r²SCAN+rVV10 predicts that La6As2Se3S [C2/m] (remark: metallic, and in good metals electrons carry most of the heat) has a Pugh's ductility index (B/G) of 1.82, a speed of longitudinal sound waves of 4.61 km s⁻¹, a transverse acoustic velocity of 2.59 km s⁻¹, a mean sound velocity vm of 2.89 km s⁻¹, a T_Debye of 283 K and a minimum lattice thermal conductivity of 0.59 W/(m·K). r²SCAN+rVV10 gives BaZrS3 [C2/m] a Pugh's ductility index (B/G) of 2.53, a speed of longitudinal sound waves of 4.07 km s⁻¹, a transverse acoustic velocity of 2.07 km s⁻¹, a mean sound velocity vm of 2.32 km s⁻¹, a T_Debye of 234 K and a minimum lattice thermal conductivity of 0.53 W/(m·K).